DFT results

When Hg$_{3}$Re$_{2}$O$_{8}$S$_{2}$ in C2/c is calculated with HSE06, the net magnetic moment is 0.00 μB per atom.